Computed values

TiVO4 (P-421m), (100) surface, 9.1 Å film by vdW-DF-cx (remark: doubtful: it includes the strain energy of another functional's geometry) -> surface energy 1.03 J/m2
R-niobium pentoxide (100), 19.5 Å thick by MACE-MPA-0+D3(BJ) (machine-learned potential) -> surface energy 0.93 J/m2
C40 tantalum digermanide (0001), 11.2 Å thick by r2SCAN (remark: doubtful: it includes the strain energy of another functional's geometry) -> surface energy 1.86 J/m2
4H-silver (0001) (P63/mmc), 4.8 Å thick by PBEsol -> surface energy 1.18 J/m2; vs measured: Ag (Fm-3m): mean surface energy = 1.14 J/m² (crystal-vapour)
Ge3C (11-20) (P3m1), 5.4 Å thick by PET-MAD-S 1.6 (machine-learned potential) -> surface energy 0.71 J/m2
ordered Ge0.5Si0.5O2 (100) (Pmn21), 8.4 Å thick by PBEsol -> surface energy 2.28 J/m2
In2PSb (R3m), (11-20) surface, 8.9 Å film by PBE -> surface energy 0.35 J/m2
hcp copper (10-10), 6.6 Å thick by WC (remark: doubtful: it includes the strain energy of another functional's geometry) -> surface energy 1.67 J/m2; vs measured: Cu (Fm-3m): mean surface energy = 1.65 J/m² (solid-vapour)
CaBe2CS (P3m1), (11-20) surface, 5.1 Å film by PBEsol (remark: doubtful: it includes the strain energy of another functional's geometry) -> surface energy 0.90 J/m2
Cu2ZrP2 (P-3m1), (0001) surface, 12.2 Å film by LDA (VWN) (remark: doubtful: it includes the strain energy of another functional's geometry) -> surface energy 0.88 J/m2
TiNbGe2 (010) (Cmmm), 4.7 Å thick by PBE (remark: doubtful: it includes the strain energy of another functional's geometry) -> surface energy 0.92 J/m2
zinc-blende gallium arsenide (110), 10.0 Å thick by SCAN (remark: doubtful: it includes the strain energy of another functional's geometry) -> surface energy 0.73 J/m2; vs measured: surface energy = 0.76 J/m² (single crystal, (110) face, double cantilever beam)